First-principles data

DFT-PBEsol run on WC [P-6m2], WC-type structure, in uniaxial strain normal to (10-10), lateral lattice held (remark: not checked against measurements) finished: ideal strength in uniaxial strain (first peak of the true stress) = 76.7 GPa, engineering tensile strain at the peak stress = 21 %
DFT-PBEsol run on Al3Sc [Pm-3m], L12 structure, in uniaxial strain normal to (100), lateral lattice held (remark: not checked against measurements; in r2SCAN an instability sets in before the peak) finished: ideal strength in uniaxial strain (first peak of the true stress) = 18.4 GPa, engineering tensile strain at the peak stress = 30 %
DFT-PBEsol run on cubic AsIn [#216], strained along the (111) plane normal, no lateral cell relaxation (remark: not checked against measurements) finished: ideal strength in uniaxial strain (first peak of the true stress) = 9.87 GPa, engineering tensile strain at the peak stress = 16.1 %
RPBE run on hexagonal OZn [#186], wurtzite phase, strained uniaxially along the (10-10) normal, zero transverse strain (remark: not checked against measurements) finished: ideal strength in uniaxial strain (first peak of the true stress) = 17.8 GPa, engineering tensile strain at the peak stress = 13.5 %